Computed values

WMoC (space group P3m1) was studied in DFT-PBEsol, where its C13 equals 232.2 GPa, its C33 equals 527.7 GPa, its C44 equals 156.2 GPa, its Hill-averaged Poisson ratio equals 0.280, its aggregate compressional wave velocity V$_{P}$ equals 6.330 km s⁻¹ and its v$_{t}$ (polycrystal) equals 3.500 km s⁻¹.